Simulation summary

| Crystal | Symmetry | System | measured | Functional | Remark | Result |
|---|---|---|---|---|---|---|
| Ir2Si | Fm-3m | - | Ir2Si (Pnma): density = 17.066 g/cm³ (X-ray) | DFT-PBE | - | mass density 15.21 g/cm^3; energy relative to competing phases 46 meV/atom; cohesive energy of the solid 6.88 eV per atom; D(EF) 0.85 per eV per atom |
| NdRe2B2 | Fddd | - | - | DFT-PBE | 4f moments left out | net spin moment 0.0 μB/atom |
| Cs3LiSi5 | Imm2 | treated as non-magnetic | - | DFT-r2SCAN | - | average volume per atom 36 A^3/atom |
| NaMgN | P4/nmm | - | - | DFT-r2SCAN | - | computed minimum direct band gap 1.45 eV |